- Au1 Se2 Y1 (R-3m): mBJ hole mass (harmonic mean over directions) 0.501 m_e
- LuScTe2BrCl (Pmm2), -1.5% biaxial strain in the (001) plane: r²SCAN+D3(BJ) lowest optical phonon at the zone centre (negative if imaginary) 49.12 cm⁻¹
- Fe4 Pd1 Ta1 (F-43m): DFT-PBEsol magnetic moment 1.06 μB/atom
- Al1 B1 Ga2 P4 (R3m), (11-20) plane strained biaxially by -1.5%: GFN1-xTB (tight binding) volume 19.3 Å³/atom
- Br3 Cl1 Pb1 Sr1 (Pmm2): DFT-r2SCAN (remark: doubtful: the cell and its end members may not have kept one structure) energy of mixing from SrPbCl4 and SrPbBr4 in the P4/mmm structure 6.107 meV/atom
- Ag1 Ba1 Cu1 Zn1 (R3m): DFT-HSE06 calculated band gap 0.00 eV
- C3 Nb3 Ta1 V2 (P3m1): r²SCAN+rVV10+SOC density of states within about 0.2 eV of the Fermi level 0.374 states/eV per atom
- Ba2 Ge5 Pd2 Si1 (Amm2), applied [010]–[100] shear of +2.4%: SevenNet-0 (machine-learned potential) (remark: without LO-TO splitting) highest zone-center phonon 296 cm-1
- Nb2 Ni3 Pt6 Sc1 (C2/m): SevenNet-l3i5 (machine-learned potential) formation energy -0.65 eV/atom
- Cu1 In1 Mn2 S4 (I-42m), using the CuMn2InSe4 cell parameters: MACE-MPA-0+D3(BJ) (machine-learned potential) lowest optical phonon at the zone centre (negative if imaginary) 67.42 cm⁻¹
- Al3 Cu1 La3 Si2 (P-62m): PET-OMat-S (machine-learned potential) volume 22.0 Å³/atom
- Br3 Cl1 Pt1 (Cc): HSE06+D3(BJ) volume 26.1 Å³/atom